Computed values

r2SCAN+rVV10 run on bare Rh(111), aniline adsorbed, 0.99 nm² cell (remark: r2SCAN+rVV10's magnetism here may be an artefact) finished: shortest distance from the molecule's C to the surface's Rh = 2.13 Å, shortest distance from the molecule's N to the surface's Rh = 2.18 Å, adsorption-induced strain of the molecule's most stretched C–C bond = 6 %, Bader charge of the adsorbate = -0.12 e